Q: What does DFT-r2SCAN give for Mg3Ag2P2S (P4/mmm, No. 123) (pressurized to 16 GPa)?
A: The DOS within ~0.2 eV of E_F is 0.391 states/eV per atom.